B2CTe [I-42d] by r²SCAN => enthalpy of formation 0.5 eV atom⁻¹
CdCu2SiSe4 [I-42m] by HSE06 => enthalpy of formation -0.5 eV atom⁻¹
monoclinic TaVSi₄ [Cm] by r²SCAN => DOS near E_F (about ±0.2 eV) 0.545 states/eV per atom, isotropically averaged Drude plasma energy 4.087 eV, mean ρ_0 × λ over crystal directions 13.48 10⁻¹⁶ Ω m²
hexagonal LiBa₂AgP₂ [P6̄m2] by PBEsol => electron band mass 0.45 mₑ
cubic Cs₂CaGeCl₆ [Fm3̄m] by r²SCAN => electron band mass 0.58 mₑ
cubic CaY₂O₄ [Fd3̄m] by PBEsol => enthalpy of formation -3.4 eV atom⁻¹
tetragonal SnSi₇ [I4̄2m], -3% biaxial strain in the (001) plane by r²SCAN => E_strained − E_unstrained 21.03 meV/atom, avg. in-plane stress (+ = tension) -5.382 GPa
hexagonal LaSH [P6₃/mmc] by r²SCAN => calculated E_g^dir 2.699 eV
monoclinic RbSnH [P2₁/m] by PET-MAD-S 1.6 (machine-learned potential) => enthalpy of formation -0.3 eV atom⁻¹
Na2CaSbH [P4/mmm] by PET-MAD-S 1.6 (machine-learned potential) => c44 28.50 GPa, Poisson's ratio (Voigt–Reuss–Hill average) 0.151, longitudinal acoustic velocity (polycrystalline average) 4.618 km s⁻¹, S-wave velocity of the polycrystalline material 2.960 km s⁻¹, elastic-constant Debye temperature T_D 348.6 K
monoclinic Y₃AlGeO₈ [Cm] by r²SCAN (remark: without LO-TO splitting) => highest-frequency Γ mode without LO–TO splitting 740 1/cm
Cu2SnCl6 [R-3] by LDA => enthalpy of formation -0.9 eV atom⁻¹
monoclinic Ga₄Al₂N₄SbP [Cm], +3% biaxial strain in the (100) plane by PBEsol (remark: without LO-TO splitting) => highest-frequency Γ mode without LO–TO splitting 592 1/cm
alpha-quartz SiO2 [P3221] by r²SCAN => static dielectric constant ε_0 4 [measured: static permittivity = 4.49 (quartz, 293 K)]
tetragonal Sr₃Sc₂O₆ [I4/mmm] by r²SCAN => electron band mass 1.32 mₑ
Cs2NaLiTeSe [I212121] by PBEsol => bulk modulus B 18 GPa